* LaVN3 in P2_1/c: r2SCAN shear modulus 45 GPa, Young's modulus 116 GPa
* Ba3Mo2O9 in R-3c: strained cells' levels (r2SCAN, without spin-orbit coupling) electrons' deformation potential 1.2 eV